Computed values

crystal, symmetry, system, functional, remark, result
aqueous-phase scission of the scandium–oxygen bond in ScF2(H2O)-OSc(OH)2(H2O) (a molecular model for Sc2O3) by H3PO4, -, "with 3 extra explicit water molecules and 1 M etchant, route where the new group first attaches to the metal", ωB97M-V/C-PCM//B3LYP-D4, "this method missed its lab check; in ωB97M-V/SMD it lies below a neighboring minimum, so is no barrier from that side; includes the metal's uptake of water; the metal may hold too few waters; forms with a further bridge, which can be much lower, were left out", Gibbs energy ΔG of transition state 2 (transfer of hydrogen) relative to the infinitely separated reactants at 25 °C -150.9 kJ/mol
orthorhombic disilicon dinitride oxide, Cmc21, "P atom occupying a Si lattice site neighboring a P atom occupying a Si lattice site, charge -1, spin 1/2, about C1 symmetry, nucleus: O with 1 P at 1.62 Å and 1 Si at 1.64 Å, 1.62 Å from the atom with the most spin", hybrid DFT (HSE06), this charge is never the stable one, ¹⁷O A-tensor eigenvalue of smallest magnitude -0.14 MHz; ¹⁷O principal hyperfine coupling constant (middle by magnitude) -2.52 MHz; largest-magnitude principal value of the ¹⁷O hyperfine tensor -43.0 MHz; core-polarization contribution to the ¹⁷O isotropic hyperfine coupling constant 11.0 MHz